Simulation summary

| compound | symmetry | theory | E_form [eV per atom] |
|---|---|---|---|
| Na2TlVCl6 | P1 | r2SCAN+U+rVV10 | -1.64 |
| YPdAl3 | P21/m | r²SCAN | -0.70 |